- MoW3S12 (P4): rev-vdW-DF2 (remark: doubtful: the cell and its end members may not have kept one structure) formation energy referenced to the P4/ncc phases of WS₃ and MoS₃ -0.043 meV atom⁻¹